With vdW-DF-cx, we obtain for Pt2S4Se4SnW (C2/m) (remark: doubtful: it includes the strain energy of another functional's geometry) an energy relative to the composition-weighted average of SnPtS2Se2 and WPtS2Se2 in their P-3m1 forms of -23.65 meV atom⁻¹.